Simulation summary

[r2SCAN+rVV10] C3BiH9 (space group P-1): elastic stiffness constant C45 = -0.1 GPa, elastic stiffness constant C46 = 0.0 GPa, elastic stiffness constant C56 = -1.1 GPa
[r2SCAN] EuBO3 (space group P-1): elastic stiffness constant C44 = 31.7 GPa, elastic stiffness constant C55 = 53.8 GPa, elastic stiffness constant C66 = 47.2 GPa, elastic stiffness constant C14 = 2.0 GPa, elastic stiffness constant C15 = -40.5 GPa, elastic stiffness constant C16 = -33.6 GPa